RPBE gives Ca at the Σ5 symmetric tilt grain boundary on the (310) plane with [001] tilt axis in fcc Cu (A = 0.81 nm² per solute) (remark: the same calculation in r2SCAN missed its lab check) a segregation energy from a substitutional site in bulk Cu (negative if bound) (most stable site) of -1.85 eV.